Simulation summary

Task: estimate the HSE result for a phosphorus–vacancy defect pair (P_Si–Va_Si) in 3C-SiC (space group F-43m) (3C polytype, charge -1, spin 1, about Cs symmetry, nucleus: Si with 4 C at 1.82 to 1.91 Å, 3.67 Å from the atom with the most spin) (remark: the isotropic part lacks core polarization).
Answer: eigenvalue of A(²⁹Si) closest to zero 12.6 MHz, ²⁹Si principal hyperfine coupling constant (intermediate in magnitude) 12.6 MHz and ²⁹Si A-tensor eigenvalue of greatest magnitude 12.9 MHz

Task: estimate the HSE result for an aluminum–selenium defect pair (Al_Si–Se_Si) in diamond cubic Si (charge 0, spin 1/2, about C3v symmetry, nucleus: Si with 4 Si at 2.35 to 2.36 Å, 5.83 Å from the atom with the most spin, mean of 3 alike) (remark: probably depends on the cell's size; the isotropic part lacks core polarization).
Answer: eigenvalue of A(²⁹Si) closest to zero -15.9 MHz, ²⁹Si principal hyperfine coupling constant (intermediate in magnitude) -16.0 MHz and ²⁹Si A-tensor eigenvalue of greatest magnitude -16.7 MHz